Calculated properties

zircon-type ScAsO$_4$; r2SCAN with independent particles and HSE06's gap, at 589 nm; refractive index at 589 nm 1.92
orthorhombic NiK$_2$P$_2$ (Cmcm), gap: HSE06, wavelength: 589, thickness: 500; r2SCAN+rVV10 with independent particles and HSE06's gap, at 589 nm; refractive index at 589 nm 3.42; birefringence at 589 nm 1.407
CsTl(NO3)2 (R3m), gap: HSE06, wavelength: 589, thickness: 500; r2SCAN with independent particles and HSE06's gap, at 589 nm; refractive index at 589 nm 1.67; birefringence at 589 nm 0.251
Li4Mg2ON2 (P-3m1), gap: HSE06, wavelength: 589, thickness: 500; r2SCAN with independent particles and HSE06's gap, at 589 nm; refractive index at 589 nm 1.98; birefringence at 589 nm 0.011
rhombohedral Ac$_3$ScO$_6$ (R3); r2SCAN with independent particles and HSE06's gap, at 589 nm; refractive index at 589 nm 2.05
monoclinic NbOBr$_2$ (C2), gap: HSE06, wavelength: 589, thickness: 500; r2SCAN with independent particles and HSE06's gap, at 589 nm; refractive index at 589 nm 2.61; birefringence at 589 nm 0.650
zircon-type ScPO4 (I41/amd); r2SCAN with independent particles and HSE06's gap, at 589 nm; refractive index at 589 nm 1.83
MgNiO3 (R-3), gap: own, wavelength: 589, thickness: 500; r2SCAN with independent particles and r2SCAN's gap, at 589 nm; refractive index at 589 nm 3.38; birefringence at 589 nm 0.121
orthorhombic Li$_2$KAs (Pmmn), gap: HSE06, wavelength: 589, thickness: 500; PBE with independent particles and HSE06's gap, at 589 nm; refractive index at 589 nm 2.91; birefringence at 589 nm 0.337